Computed values

Calculations on Sc6Sn2N (Fm-3m) with SevenNet-0 (machine-learned potential) yield a volume of 20 Å3/atom. With MS-PBEl, we obtain for tetragonal BaFMgP (#129) a volume of 23 Å3/atom. With HISS, we obtain for tetragonal CuZn2 (#129) a volume of 14 Å3/atom. Calculations on monoclinic Cd6SSeTe4 (#5) with optPBE-vdW yield a volume of 30 Å3/atom. With SevenNet-l3i5 (machine-learned potential), we obtain for tetragonal Cu4NiPd (#123) a volume of 12 Å3/atom. Calculations on Sc6Si2GeSe3 (C2/m) with SG4 yield a volume of 20 Å3/atom. Calculations on tetragonal Cu2GaZn3 (#115) with MACE-MPA-0 (machine-learned potential) yield a volume of 16 Å3/atom. With PET-OMat-S (machine-learned potential), we obtain for tetragonal ordered CuIn0.5Ga0.5Se2 (#121) a volume of 24 Å3/atom. With hybrid DFT (HSE06), we obtain for trigonal As4Ca3Cu2Mg2 (#164) a volume of 22 Å3/atom. Calculations on HgGaI (P3m1) with r²SCAN+rVV10 yield a volume of 31 Å3/atom. With hybrid DFT (HSE06), we obtain for monoclinic As2Ca3La3PS3 (#8) a volume of 27 Å3/atom. With DFT (PBEsol), we obtain for orthorhombic ordered NiMo0.5W0.5Ge2Si2 (#21) a volume of 14 Å3/atom.